DFT results

Cu3GaAl2Se6 (copper gallium aluminum selenide) in C2, monoclinic, Si atom occupying a Ga lattice site (Si_Ga), in the growth that favours it most by r2SCAN with HSE06 band edges (remark: further charges may be stable) => defect formation energy E^f for a mid-gap Fermi level 0.74 eV